Task: estimate the r2SCAN+D3(BJ) result for Br substituting for Te (site 7 of 8) in MoW3Te8 (space group Pm) (12.5% Br).
Answer: unit cell dimension a 6.256 Å, lattice parameter b 3.473 Å, lattice parameter c 14.27 Å, average distance from the dopant site to its 3 nearest neighbors 2.782 Å and ΔV$_{atom}$/V$_{atom}$ -0.692 %

Q: What does GGA-PBEsol give for Y$_{2}$TaNbO$_{7}$N (space group P1) (mid pair)?
A: The unit cell dimension a is 6.661 Å, the lattice parameter b is 6.716 Å, the lattice parameter c is 6.957 Å and the shortest N···N pair distance d$_{min}$ is 3.292 Å.